Calculated properties

Formula, Space group, Case, Method, Result
BaZnAlSi2, I-4m2, -, GGA-PBEsol, N(E) within ~0.2 eV of E_F 0.422 states/eV per atom; G_H 30.37 GPa; Young's modulus E in the Hill approximation 79.17 GPa; C11 99.37 GPa; C12 39.14 GPa; C13 61.62 GPa
LiSe2Y, No. 123, fixed LiYS2 cell, HSE06 hybrid DFT, calculated E_g^dir 0.713 eV